Task: estimate the GGA-PBE result for trigonal PbCd2SSe2 (P-3m1, trigonal).
Answer: volume 24.6 Å³/atom

Q: What does HSE give for a two-dimensional structure of SnSSe?
A: The calculated band gap is 1.70 eV.